Compound; Symmetry; Method; Result
ordered In0.5Al0.5Ag3; P-6m2; HISS; density of states within about 0.2 eV of the Fermi level 0.283 states/eV per atom
Pt2CuAl; I4/mmm; PBEsol; "density of states within about 0.2 eV of the Fermi level 0.246 states/eV per atom; mean Fermi velocity 9.449 10⁵ m/s; shear modulus (Hill average) 81.90 GPa; Young's modulus (Hill average) 218.7 GPa; elastic constant C11 310.7 GPa; elastic constant C12 170.9 GPa"
SnWMoSe6; Cm; optB88-vdW; density of states within about 0.2 eV of the Fermi level 0.341 states/eV per atom
Al4 As2 N1 P1; P-42m; TM; density of states within about 0.2 eV of the Fermi level 0.026 states/eV per atom